Calculations on YSnS2 in R-3m with r2SCAN+rVV10, for the best-conducting or the mean polarisation (remark: above a zero of ε1 at 2.04 eV that is too damped to count) yield an energy of the lowest plasmon for the best-conducting or the mean polarisation of 16.62 eV.
With r2SCAN, for the best-conducting or the mean polarisation, we obtain for Cu2Si2As3P in Pmn21 (wavelength: 633, thickness: 10) (remark: above a zero of ε1 at 1.77 eV that is too damped to count) an energy of the lowest plasmon for the best-conducting or the mean polarisation of 17.47 eV.
Calculations on Ba3C6NF2 in R3m with r2SCAN, for the best-conducting or the mean polarisation yield an energy of the lowest plasmon for the best-conducting or the mean polarisation of 1.94 eV.
With r2SCAN+rVV10, for the best-conducting or the mean polarisation, we obtain for LiCuGa2 in Fm-3m (remark: above a zero of ε1 at 1.42 eV that is too damped to count) an energy of the lowest plasmon for the best-conducting or the mean polarisation of 13.91 eV.
With r2SCAN, for the best-conducting or the mean polarisation, we obtain for MgPtSi in Pnma (remark: above a zero of ε1 at 3.73 eV that is too damped to count) an energy of the lowest plasmon for the best-conducting or the mean polarisation of 19.23 eV.
Calculations on Sr7Sn3O2 in Cmmm with r2SCAN, for the best-conducting or the mean polarisation (remark: above a zero of ε1 at 0.59 eV that is too damped to count) yield an energy of the lowest plasmon for the best-conducting or the mean polarisation of 8.09 eV.
Calculations on Ba2GeTe in Cmcm with r2SCAN+rVV10, for the best-conducting or the mean polarisation (remark: above a zero of ε1 at 0.41 eV that is too damped to count) yield an energy of the lowest plasmon for the best-conducting or the mean polarisation of 10.43 eV.
Calculations on Ca6BiO6 in I4/mmm with r2SCAN, for the best-conducting or the mean polarisation yield an energy of the lowest plasmon for the best-conducting or the mean polarisation of 2.61 eV.
Calculations on NaMgPdAgBiSb in R3m with r2SCAN+rVV10, for the best-conducting or the mean polarisation yield an energy of the lowest plasmon for the best-conducting or the mean polarisation of 2.19 eV.
With r2SCAN, for the best-conducting or the mean polarisation, we obtain for Ag4Bi3 in Immm an energy of the lowest plasmon for the best-conducting or the mean polarisation of 10.84 eV.
Calculations on SrCuAsF in P4/nmm with r2SCAN+rVV10, for the best-conducting or the mean polarisation yield an energy of the lowest plasmon for the best-conducting or the mean polarisation of 1.74 eV.
With r2SCAN, for the best-conducting or the mean polarisation, we obtain for Al20Si4P15 in I-4m2 (remark: above a zero of ε1 at 0.74 eV that is too damped to count) an energy of the lowest plasmon for the best-conducting or the mean polarisation of 16.88 eV.
Calculations on Na3BaNiBi5 in P4/nmm with r2SCAN, for the best-conducting or the mean polarisation yield an energy of the lowest plasmon for the best-conducting or the mean polarisation of 3.60 eV.
With PBEsol, for the best-conducting or the mean polarisation, we obtain for Cu21OTe16 in Pm (wavelength: 633, thickness: 10) (remark: above a zero of ε1 at 1.88 eV that is too damped to count) an energy of the lowest plasmon for the best-conducting or the mean polarisation of 15.53 eV.
With r2SCAN, for the best-conducting or the mean polarisation, we obtain for Mg5ZnGa2 in I4/mcm an energy of the lowest plasmon for the best-conducting or the mean polarisation of 12.42 eV.
With r2SCAN, for the best-conducting or the mean polarisation, we obtain for Cu7S3Cl4 in P3m1 an energy of the lowest plasmon for the best-conducting or the mean polarisation of 1.84 eV.
With r2SCAN+rVV10, for the best-conducting or the mean polarisation, we obtain for Sr2GeMoO6 in P4/mmm (wavelength: 633, thickness: 10) an energy of the lowest plasmon for the best-conducting or the mean polarisation of 0.92 eV.
With r2SCAN+rVV10, for the best-conducting or the mean polarisation, we obtain for Ta2As in P4/nmm (remark: above a zero of ε1 at 1.27 eV that is too damped to count) an energy of the lowest plasmon for the best-conducting or the mean polarisation of 21.54 eV.
With r2SCAN, for the best-conducting or the mean polarisation, we obtain for CaNd3Te4 in Pm-3m an energy of the lowest plasmon for the best-conducting or the mean polarisation of 1.92 eV.
Calculations on CuZnSe2 in P3m1 with r2SCAN, for the best-conducting or the mean polarisation yield an energy of the lowest plasmon for the best-conducting or the mean polarisation of 1.93 eV.
With r2SCAN, for the best-conducting or the mean polarisation, we obtain for YSc6Se8 in Fm-3m an energy of the lowest plasmon for the best-conducting or the mean polarisation of 1.92 eV.
With r2SCAN, for the best-conducting or the mean polarisation, we obtain for TiCrRe2 in Fm-3m (remark: above a zero of ε1 at 0.28 eV that is too damped to count) an energy of the lowest plasmon for the best-conducting or the mean polarisation of 16.75 eV.
Calculations on Ca3Sc4O8 in P4332 with r2SCAN, for the best-conducting or the mean polarisation yield an energy of the lowest plasmon for the best-conducting or the mean polarisation of 1.97 eV.
With r2SCAN, for the best-conducting or the mean polarisation, we obtain for PtGe4 in Ccce (remark: above a zero of ε1 at 0.33 eV that is too damped to count) an energy of the lowest plasmon for the best-conducting or the mean polarisation of 18.07 eV.